Calculated properties

TiMn2O6 (space group P-31m), (10-10) surface, 16.5 Å film
functional: DFT-PBEsol
remark: not the ground state
E_vac − EF: 5.44 eV

RhCo3Ni2Al6(001) (space group C2/m, monoclinic), slab thickness = 6.1 Å
functional: DFT-HSE06
remark: doubtful
E_vac − EF: 4.75 eV

molybdenum dinitride (MoN2) (space group P-6m2, hexagonal), (11-20) slab, slab thickness = 5.8 Å
functional: r2SCAN+SOC
E_vac − EF: 3.33 eV

FeRh4Si2(10-11) (space group R-3m, rhombohedral), slab thickness = 10.4 Å
functional: DFT-r2SCAN
E_vac − EF: 4.42 eV